* Mg3RhCu2In3 in P-62m, no. 189: MACE-MPA-0 (machine-learned potential) enthalpy of formation -0.18 eV per atom